Computed values

PBEsol run on CaYZn (Cm, #8) (remark: doubtful: it relaxed to a cell whose proportions differ from the given one's by over 8%) finished: density of electronic states g(E) within roughly 0.4 eV on either side of the Fermi level = 0.937 states/eV per atom, ω_max(Γ) of the simulation cell = 195.9 cm^-1
r2SCAN run on ordered Mg0.4Zn0.6Te (I-4m2, #119), under uniaxial strain of +0.75% in the [110] direction finished: cell parameter a = 4.418 Å, length of lattice vector c = 31.42 Å, mass density = 4.779 g/cc, average distance from each atom to its closest neighbor = 2.690 Å, shortest Zn–neighbor distance in the first coordination shell = 2.665 Å, distance from zinc to the furthest atom in its first coordination sphere = 2.668 Å
r2SCAN+rVV10 run on BaPbW2O8 (I-4m2, #119) finished: average electron effective mass = 1.25 mₑ
HSE06 run on CuHf2As3 (P-4m2, #115), cell parameters taken from CuHf2Sb3 finished: calculated energy gap = 0.0 eV
HSE06 run on K3BiSe4 (Cmmm, #65) (remark: without LO-TO splitting) finished: highest phonon wavenumber at q = 0 (without LO–TO splitting) = 182 cm^-1
HSE06 run on Rb2SCl6 (Fm-3m, #225), under uniaxial strain of -0.5% in the [111] direction finished: calculated energy gap = 2.8 eV
LDA run on beta-CoGa, uniaxially strained by +2% along [001], zero transverse strain finished: lowest optical phonon frequency at Γ (imaginary shown as negative) = 237.1 cm^-1
PBEsol run on Au3ZnAl2 (P4/mmm, #123), cell parameters taken from Ni3ZnAl2 finished: ρph(300 K) in the ab plane = 5.883 μΩ·cm, 300 K lattice-scattering resistivity along c = 7.175 μΩ·cm, λ = 0.385, electron mean free path at 300 K = 21.36 nm
HSE12s run on Pt2CuB (P-3m1) (remark: doubtful: it relaxed to a cell whose proportions differ from the given one's by over 8%) finished: calculated energy gap = 0.0 eV
PBEsol run on Rb2NaIrO6 (Fm-3m, #225) finished: compression modulus = 46 GPa
r2SCAN run on BeHgS2 (Cm, #8) finished: hole effective mass (harmonic mean over directions) = 0.439 mₑ
HSE06 run on CuInTe2 (I-42d, #122), -1.5% equibiaxial strain in (110) (remark: without LO-TO splitting) finished: highest phonon wavenumber at q = 0 (without LO–TO splitting) = 176 cm^-1
HSE06 run on Ca2PdCu (Fm-3m, #225) finished: elastic tensor component C44 = 22.36 GPa, Hill-averaged Poisson ratio = 0.281, vL (polycrystal) = 4.046 km/s, isotropic aggregate VS = 2.232 km/s, elastic-constant Debye temperature TD = 260.9 K
PBEsol run on ordered Mg0.4Cd0.6Se (R3m, #160) finished: lowest optical phonon frequency at Γ (imaginary shown as negative) = 24.32 cm^-1
PBEsol run on HfV2Rh9 (P-3m1, #164), +0.8% equibiaxial strain in (0001) finished: lowest optical phonon frequency at Γ (imaginary shown as negative) = 91.90 cm^-1
PBEsol run on Ba2Pd3Ga (Pmm2, #25) finished: elastic-constant Debye temperature TD = 183.8 K
PBEsol run on AgPdCuSn (I-4m2, #119) (remark: without LO-TO splitting) finished: highest phonon wavenumber at q = 0 (without LO–TO splitting) = 181 cm^-1
PBEsol run on ScIn3GaN5 (R3m), -2.25% biaxial strain in the (0001) plane (remark: without LO-TO splitting) finished: highest phonon wavenumber at q = 0 (without LO–TO splitting) = 692 cm^-1
PBEsol run on Be2ZnCdSe4 (Pc) finished: calculated energy gap = 2.2 eV
r2SCAN run on CsRbGeCl4 (I4mm), +1% uniaxial strain along [110] finished: lowest optical phonon frequency at Γ (imaginary shown as negative) = -119.6 cm^-1
r2SCAN run on SnPb5S2Se4 (C2/m, #12) (remark: doubtful) finished: hole effective mass (harmonic mean over directions) = 0.130 mₑ
PET-OMat-S (machine-learned potential) run on AuCu7 (Fm-3m, #225) finished: compression modulus = 142 GPa
PBEsol run on BiGaF6 (R-3, #148) (remark: doubtful) finished: average electron effective mass = 0.74 mₑ
HISS run on Ta5Si (R-3m) (remark: doubtful: the cells may differ in a second way, such as a distortion that only some of them made, so their differences needn't come from the stated change) finished: lowest optical phonon frequency at Γ (imaginary shown as negative) = -94.64 cm^-1